Computed values

compound	space group	theory	rigidity modulus [GPa]	modulus of elasticity [GPa]
Ga<sub>6</sub>LiSi	Imma, orthorhombic	r2SCAN+rVV10	37	92
HfTiSi	P-62m	r²SCAN	97	240
MoTl<sub>2</sub>S<sub>4</sub>	Pnma, orthorhombic	r2SCAN+rVV10	8	22
TiFe<sub>5</sub>O<sub>8</sub>	R-3m, rhombohedral	r²SCAN	61	164
NbSrO<sub>3</sub>	Imma, orthorhombic	r²SCAN	76	199
Zn<sub>8</sub>Cu<sub>15</sub>GeS<sub>24</sub>	P3m1, trigonal	r²SCAN	25	69
MnZn<sub>3</sub>O<sub>4</sub>	P-43m, cubic	r2SCAN+U	35	98
Al<sub>2</sub>ReSi	P4<sub>2</sub>/mnm, tetragonal	r²SCAN	80	202